Computed values

compound & symmetry & system & method & remark & result \\
\hline
reaction RuCp2* → Ru(Cp)* + (Cp)* on Ru(10-11) & - & - & rev-vdW-DF2 & the saddle is mainly another motion than the bond's breaking & length of the breaking Ru-C bond in the transition state 2.27 angstrom; magnitude of the imaginary frequency at the transition state in the rigid-slab approximation 35 cm^-1; net Bader charge of the adsorbate at the transition state -0.12 e; ΔE_ZPE‡ for the forward reaction -0.07 eV \\
perovskite SrTiO3 with 1 Si for Ti in 8 formula units & - & stress-free, space group R-3 & DD-PBE0 on r2SCAN+rVV10 geometries & not checked against measurements & theoretical band gap 3.33 eV \\
I in place of one Si atom 0.6 Å below the Co/Si-terminated CoSi(100) surface & - & I relaxes off the site & RPBE on rescaled rev-vdW-DF2 geometries & the same calculation in rev-vdW-DF2 missed its lab check on pure metals; the clean slab may be magnetic & formation energy of substitutional I on the Si site relative to HI(g) − 1/2 H2(g) and Si(s) 0.95 eV \\
AlN(0001) with 3/4 ML NH2 and 1/4 ML NH3 on the top-layer Al atoms & - & reaction N-H* + Hf(NEtMe)4 → N-Hf(NEtMe)3* + HNEtMe (Hf(NEtMe)4 = tetrakis(ethylmethylamido)hafnium), simulation cell cross-section 1.00 nm² & optB88-vdW//r2SCAN+rVV10 & r2SCAN+rVV10 missed its lab check on barriers; crowded by its periodic images; the polar slab has an unscreened field & reaction barrier from the adsorbed state 1.07 eV; ETS − E(separated reactants) -0.24 eV \\
wurtzite Zn0.67Mg0.33O:Li (8.33% of cation sites) with compensating O vacancies (4.17% of O sites) & - & fully relaxed, single Zn28Mg16Li4O46 SQS & GGA-PBEsol & not checked against measurements & thickness-extensional coupling factor squared, k_t² 13.3 % \\
gas-phase reaction ZnMe(OiPr) → ZnMe(OH) + propene & - & - & transition-state theory on ωB97M-V//PBE0-D3(BJ) & not checked against measurements & log10 of the high-pressure-limit unimolecular rate constant k∞ in s⁻¹ at 200 °C -14.4; log10 of the high-pressure-limit unimolecular rate constant k∞ in s⁻¹ at 300 °C -9.4; log10 of the high-pressure-limit unimolecular rate constant k∞ in s⁻¹ at 400 °C -5.9 \\
Ir(111) + 1.0 Br nm⁻² (terrace) & - & etch step *IrBr2 + *Br → IrBr3(g) (the Ir is an adatom, and takes Br from the terrace), 1.02 nm^2 surface supercell & transition-state theory on r2SCAN+rVV10 & not checked against measurements; a higher saddle may lie on the way; the products lie above the transition state & log10 k for crossing the barrier at 25 °C (k in s⁻¹) 6.9; log10 k for crossing the barrier at 250 °C (k in s⁻¹) 9.5; log10 k for crossing the barrier at 600 °C (k in s⁻¹) 10.8 \\
non-crystalline InGaZnO4 formed by cooling at 3 kelvin per picosecond & - & Ga atom (neighbours O at 1.80, 1.81 and 1.88 Å; nearest metal In at 2.93 Å; 1.71 Å from the defect) with the most spin in its sphere at an O vacancy (charge +1; the missing O was bonded to 2 In and 1 Ga; nearest metals Ga at 1.7 Å, In at 1.9 Å, In at 2.4 Å, Zn at 3.2 Å and Zn at 3.3 Å) & HSE06 on r2SCAN geometries & not checked against measurements; a learned potential made the glass; this method's Ga and In couplings were 30 to 70% too small in two measured radicals; the isotropic part lacks core polarization; this form is never the stable one in HSE06 & isotropic hyperfine coupling a_iso of gallium-69 1133 MHz; principal value of A(⁶⁹Ga) with the smallest magnitude 1062 MHz; principal value of A(⁶⁹Ga) with the second-largest magnitude 1066 MHz; ⁶⁹Ga hyperfine principal value (largest in magnitude) 1270 MHz \\
the reaction Zr(CH3NCH2)(N(CH3)2)* → Zr(N(CH3)2)* + CH3NCH2* on Si-terminated ZrSi2(021) (axes c < a < b) & - & - & rev-vdW-DF2 & this method puts whole depositions too far uphill & energy change of the surface reaction, each species adsorbed on its own 0.12 eV \\
a-SiO2 after densification & - & one H2 molecule, passing through a ring of 6 Si and 6 O at one periodic cell's bottleneck, centred 1.85 Å from the nearest atom of the undisturbed structure, closest contact 2.06 Å between H of the gas and O of the glass & r2SCAN on r2SCAN+rVV10 geometries & not checked against measurements; the glass is a bond-switching model & ETS − E_gas for permeation (TS: highest point of the easiest path through the glass, gas: free-gas reference state) 1.14 eV; energy barrier for diffusion along the easiest path through the glass (highest point minus lowest-energy site) 1.09 eV \\
cleavage of bromine from surface-bound SiBrCl2, with SiCl2 and Br both staying adsorbed, on tetragonal WSi2(112) terminated by silicon & - & - & optB88-vdW//rev-vdW-DF2 & not checked against measurements & energy change of the surface reaction, each species adsorbed on its own -0.37 eV \\
Si & - & In-vacancy complex, charge +1, atom: In with 6 Si at 2.88 Å, part of the defect & r2SCAN ΔSCF & such values missed their lab check, which had only other elements; one k-point can split like atoms by about 0.3 eV & In 3d BE shift due to initial-state effects, relative to the In-on-Si defect at q = -1 1.44 eV \\
the reaction Co(EtCp)2* → Co(EtCp)* + (EtCp)* on Al/Co-terminated CoAl(110) & - & - & RPBE//rev-vdW-DF2 & DFT didn't follow the whole path & apparent activation barrier, referenced to the gas-phase reactant 1.17 eV \\
clean (001) surface of C54-TiSi2 & - & inhibitor layer of bis(dimethylamino)dimethylsilane (bound by SiMe2(NMe2)2 → SiC4H12N* + C2H6N*), grafting density 0.6 molecules/nm², 1.57 nm² simulation cell & r2SCAN+rVV10 & the slab has a lower form & work function Φ 3.25 eV \\
amorphous indium gallium zinc oxide with an atomic ratio of In:Ga:Zn = 2:3:1 & - & 12 Zn atoms, pristine, quenched model 1 & LAK on r2SCAN geometries & such values missed their lab check; a learned potential made the glass & mean absolute C_Q(⁶⁷Zn) (all sites) 21.9 MHz; mean abs(C_Q) of ⁶⁷Zn (5 sites, Zn–O CN = 4) 25.8 MHz; mean abs(C_Q) of ⁶⁷Zn (6 sites, Zn–O CN = 5) 18.6 MHz \\
3-atom Pd cluster on bare NiSi(010), in the setting Pnma, whose b is the shortest axis & - & lowest-energy motif found, surface reactions not excluded & r2SCAN+rVV10 & may include a change of the surface itself; it reacts with the surface, and a lower structure may well be missing; the thin slab distorts; the surface is metastable, as it has a lower form & smallest Pd-Pd separation within the cluster 2.77 angstrom; d_min(Si_surf) 2.36 angstrom; Bader net charge on the supported cluster (positive = electron-deficient) -1.55 e; total Hirshfeld spin moment of the cluster 0.0 Bohr magnetons; E_adh (vs. isolated cluster at its as-adsorbed geometry, positive if bound) 13.96 eV \\
gaseous SiMe3(SH) & - & name: trimethyl(sulfanyl)silane & ωB97X-D3(BJ) & - & Hirshfeld charge on Si 0.36 e; Hirshfeld charge q(CH3) of each methyl ligand -0.07 e; Hirshfeld charge of the sulfanyl group -0.12 e \\
B-O5Ta2 & C2/c & Ir-on-Ta substitution & r²SCAN & - & Bader charge of the Ir atom in charge state +4 2.67 e; Bader charge of the Ir atom in charge state +3 2.56 e; Bader charge of the Ir atom in charge state +2 2.46 e; Bader charge of the Ir atom in charge state +1 2.34 e; Bader charge of the Ir atom in charge state 0 2.15 e; Bader charge of the Ir atom in charge state -1 1.93 e \\
O on Te's site beside a vacancy of Te across the layer in free-standing monolayer 2H-MoTe2 & - & - & rev-vdW-DF2 & - & thermodynamically stable charge state with the Fermi level at mid-gap 0.00 e \\
Zr(NMe2)4 adsorbed on bare NiAl(110) & - & intact molecule, surface coverage 1.08 nm^-2 & r2SCAN+rVV10 & - & surface preparation energy (distortion to the adsorption geometry) 0.53 eV; ΔE_def of the adsorbate 2.90 eV; interaction energy of adsorbate and substrate frozen in their adsorbed geometries -5.94 eV; Ec^nl contribution to E_ads -1.08 eV \\
gaseous Cu(acnac) & - & acnac: 4-methylamino-3-penten-2-onato & ωB97M-V//PBE0-D3(BJ) & - & electronic ground-state spin multiplicity 1 \\
MAX-phase InNZr2 & - & cell and coordinates from the r²SCAN meta-GGA & HSE06 + Boltzmann transport with a constant mean free path & the same calculation in r2SCAN missed its lab check & ordinary low-field Hall coefficient RH for B ∥ a at 295 K (negative for electrons) -2.95 ×10⁻¹⁰ m³/C; weak-field ordinary Hall constant at 295 K for a c-axis field (positive if hole-like) -5.47 ×10⁻¹⁰ m³/C; ordinary ⟨RH⟩ (295 K, B → 0, orientation average) -3.79 ×10⁻¹⁰ m³/C \\
gas-phase dissociative electron attachment e⁻ + EtSH → CH2SH + CH3⁻ & - & parent molecule: ethanethiol & r2SCAN-D4//ωB97X-D3(BJ) & not checked against measurements & thermochemical reaction threshold ΔE(0 K) 3.30 eV \\
(110)-oriented rock-salt MgO/CaO superlattice & - & 3 and 1 cation planes in turn, stress-free, space group Pmmm & LDA & not checked against measurements & theoretical band gap 4.32 eV \\